Crystal  Symmetry  Case  Theory  Remark  Lowest resonance frequency of phonon scattering from scattering phase shifts, sharp and broad resonances alike [THz]
wurtzite AlN  -  Cl replacing N (Cl_N), charge +2  r2SCAN + T-matrix  not checked against measurements; the defect's scattering is probably a little low; a charged defect's resonance can depend on the cell's size  5.0
zinc-blende Ge0.5Si0.5  -  Zr replacing Si (Zr_Si), ordered model, neutral, Zr relaxed off the site  PBEsol (partly with r2SCAN force constants) + T-matrix  not checked against measurements; from a small supercell, whose images affect the defect strongly; the real, disordered material conducts heat much less well  2.0
zinc-blende BP  F-43m, #216  Ru replacing B (Ru_B), charge +1  PBEsol (partly with r2SCAN force constants) + T-matrix  not checked against measurements; from a small supercell, whose images affect the defect strongly  3.7
3C-SiC  F-43m, #216  Sc replacing C (Sc_C), charge +1, Sc relaxed off the site, like an interstitial beside a vacancy  HSE06 (partly with r2SCAN force constants) + T-matrix  not checked against measurements; the defect's scattering is probably a little low; a charged defect's resonance can depend on the cell's size; from a small supercell, whose images affect the defect strongly  6.5
periclase (MgO)  -  C replacing O (C_O), charge +4, C relaxed off the site, like an interstitial beside a vacancy  r2SCAN + T-matrix  not checked against measurements; the defect's scattering is probably a little low; a charged defect's resonance can depend on the cell's size  4.7
cubic diamond (C)  -  F interstitial (F_i), charge +1  r2SCAN + T-matrix  not checked against measurements; rough, as an atom is too loosely held to be harmonic  2.0
monoclinic HfO2  P21/c, #14  As replacing Hf (As_Hf), charge -1  HSE06 (partly with r2SCAN force constants) + T-matrix  not checked against measurements; the defect's scattering is probably a little low; a charged defect's resonance can depend on the cell's size; the host's anharmonic force constants fit less well than usual  8.1
ZnInGaO4 (zinc indium gallium oxide)  R3m, #160  Ge replacing In (Ge_In), ordered model, charge +1  r2SCAN + T-matrix  not checked against measurements; the defect's scattering is probably a little low; a charged defect's resonance can depend on the cell's size; the real, disordered material conducts heat much less well  2.6
zinc-blende GaAs  -  Cl replacing As (Cl_As), neutral, Cl relaxed off the site  HSE06 (partly with r2SCAN force constants) + T-matrix  not checked against measurements; rough, as an atom is too loosely held to be harmonic  1.0
monoclinic ZrO2  -  vacancy on O's site, threefold O site, neutral  HSE06 (partly with r2SCAN force constants) + T-matrix  not checked against measurements; the change in the bonds probably reaches beyond the atoms calculated; the host's anharmonic force constants fit less well than usual; a lower structure may have been missed; this charge state may not be the stable one  7.1
zinc-blende AlAs  -  O interstitial (O_i), neutral  r2SCAN + T-matrix  not checked against measurements; rough, as an atom is too loosely held to be harmonic  0.56
zinc-blende GaP  -  As interstitial (As_i), charge -1  HSE06 (partly with r2SCAN force constants) + T-matrix  not checked against measurements; the defect's scattering is probably a little low; a charged defect's resonance can depend on the cell's size; from a small supercell, whose images affect the defect strongly  1.7